Calculated properties

LAK on r2SCAN geometries gives an In atom (bonded to 5 O; 3.78 Å from the defect) at an O vacancy with one H 3.1 Å away (charge -1; as H on metal; the missing O was bonded to 1 Ga and 2 Zn; the metals nearest to the vacant site are Zn at 1.6 Å, Ga at 1.6 Å, Zn at 2.2 Å, Zn at 2.6 Å and In at 3.3 Å) in amorphous InGaZnO_x (In/Ga/Zn molar ratio 2/1/1) (remark: such values missed their lab check, which had only other elements; a learned potential made the glass; the structure isn't a minimum in HSE06; it may ionize in a larger cell; metals trap two of the electrons, and in HSE06 such forms are almost never as stable as charge +1) a ¹¹⁵In quadrupole coupling C_Q (eQV_zz/h) of 234 MHz. HSE06 on r2SCAN geometries gives an In atom (bonded to 6 O; to 5 O without the defect; 2.70 Å from the defect) at interstitial H (charge +1; as a hydroxyl; nearest metals In at 2.6 Å, In at 2.6 Å, In at 2.6 Å, In at 2.7 Å and Zn at 2.8 Å) in non-crystalline In-Zn oxide of metal composition In:Zn = 2:1 (remark: such values missed their lab check, which had only other elements; a learned potential made the glass; includes a lasting rearrangement of the glass) a ¹¹⁵In quadrupole coupling C_Q (eQV_zz/h) of 273 MHz. r²SCAN gives an In atom (neighbours O at 2.10, 2.11, 2.20 and 2.21 Å; H at 1.83 Å; nearest metal Zn at 3.18 Å; 1.83 Å from the defect) at two interstitial H from a split H2 (charge 0; as one H on metal and a hydroxyl; the metals nearest to either H are In at 1.8 Å, Zn at 2.3 Å, Zn at 2.4 Å, In at 2.8 Å and In at 2.8 Å) in amorphous In-Zn oxide (In:Zn = 5:1) (remark: such values missed their lab check, which had only other elements; a learned potential made the glass) a ¹¹⁵In quadrupole coupling C_Q (eQV_zz/h) of -268 MHz and an EFG tensor asymmetry of 0.19. LAK on r2SCAN geometries gives an In atom (bonded to 6 O; 3.28 Å from the defect) at interstitial H (charge -1; as a hydroxyl; nearest metals Ga at 2.4 Å, Ga at 2.5 Å, Ga at 2.7 Å, Ga at 2.8 Å and In at 3.2 Å) in non-crystalline In-Ga oxide of metal composition In:Ga = 1:2 (remark: such values missed their lab check, which had only other elements; a learned potential made the glass; it may ionize in a larger cell; metals trap two of the electrons, and in HSE06 such forms are almost never as stable as charge +1) a ¹¹⁵In quadrupole coupling C_Q (eQV_zz/h) of -266 MHz. HSE06 on r2SCAN geometries predicts that an In atom (neighbours O at 1.99, 2.03, 2.07 and 2.16 Å; nearest metal Zn at 3.16 Å; 2.38 Å from the defect) at an O vacancy (charge +2; the missing O was bonded to 3 In and 1 Ga; nearest metals In at 2.4 Å, In at 2.5 Å, Ga at 2.6 Å, In at 2.8 Å and Zn at 3.4 Å) in amorphous InGaZnO_x (In/Ga/Zn molar ratio 5/1/6) (remark: such values missed their lab check, which had only other elements; a learned potential made the glass) has a ¹¹⁵In quadrupole coupling C_Q (eQV_zz/h) of 304 MHz and an EFG tensor asymmetry of 0.88. HSE06 on r2SCAN geometries gives an In atom (bonded to 6 O at 2.11 to 2.33 Å) in amorphous InGaZnO_x (In/Ga/Zn molar ratio 4/1/1) (undefected host, quenched structure no. 5) (remark: such values missed their lab check, which had only other elements; a learned potential made the glass; the sign means little, as η is near 1) a ¹¹⁵In quadrupole coupling C_Q (eQV_zz/h) of -95 MHz. HSE06 on r2SCAN geometries gives an In atom (bonded to 6 O; 2.57 Å from the defect) at interstitial H (charge +1; as a hydroxyl; nearest metals Zn at 2.4 Å, In at 2.6 Å, Zn at 2.8 Å, Ga at 3.2 Å and Ga at 3.4 Å) in amorphous InGaZnO_x (In/Ga/Zn molar ratio 3/2/1) (remark: such values missed their lab check, which had only other elements; a learned potential made the glass) a ¹¹⁵In quadrupole coupling C_Q (eQV_zz/h) of 127 MHz. HSE06 on r2SCAN geometries gives an In atom (bonded to 5 O at 2.08 to 2.18 Å) in amorphous In-Zn oxide (In:Zn = 1:1) (defect-free, quenched sample 6) (remark: such values missed their lab check, which had only other elements; a learned potential made the glass) a ¹¹⁵In quadrupole coupling C_Q (eQV_zz/h) of 303 MHz. HSE06 on r2SCAN geometries gives an In atom (bonded to 5 O; 3.90 Å from the defect) at an O vacancy with one H 2.1 Å away (charge -1; as H on metal; the missing O was bonded to 1 Ga and 3 Zn; the metals nearest to the vacant site are Ga at 1.7 Å, Zn at 1.8 Å, Zn at 2.0 Å, Zn at 2.6 Å and Zn at 2.7 Å) in InGaZnO₄ quenched into the amorphous state at 270 K ps⁻¹ (remark: such values missed their lab check, which had only other elements; a learned potential made the glass; it may ionize in a larger cell; metals trap two of the electrons, and in HSE06 such forms are almost never as stable as charge +1; includes a lasting rearrangement of the glass; the sign means little, as η is near 1) a ¹¹⁵In quadrupole coupling C_Q (eQV_zz/h) of -249 MHz. HSE06 on r2SCAN geometries gives an In atom (bonded to 6 O; 3.99 Å from the defect) at interstitial H (charge -1; as H on metal; nearest metals In at 1.8 Å, In at 1.9 Å, In at 2.9 Å, In at 3.0 Å and Ga at 3.7 Å) in non-crystalline In-Ga oxide of metal composition In:Ga = 2:1 (remark: such values missed their lab check, which had only other elements; a learned potential made the glass; usually not the lowest form at this charge) a ¹¹⁵In quadrupole coupling C_Q (eQV_zz/h) of -245 MHz. HSE06 on r2SCAN geometries gives an In atom (bonded to 5 O at 2.06 to 2.30 Å) in non-crystalline In-Zn oxide of metal composition In:Zn = 1:3 (undefected host, quenched structure no. 5) (remark: such values missed their lab check, which had only other elements; a learned potential made the glass) a ¹¹⁵In quadrupole coupling C_Q (eQV_zz/h) of -272 MHz. LAK on r2SCAN geometries predicts that an In atom (bonded to 6 O; 2.60 Å from the defect) at interstitial H (charge +1; as a hydroxyl; nearest metals In at 2.5 Å, In at 2.6 Å, In at 2.8 Å, In at 2.9 Å and Ga at 3.1 Å) in amorphous InGaZnO_x (In/Ga/Zn molar ratio 2/3/1) (remark: such values missed their lab check, which had only other elements; a learned potential made the glass) has a ¹¹⁵In quadrupole coupling C_Q (eQV_zz/h) of 156 MHz.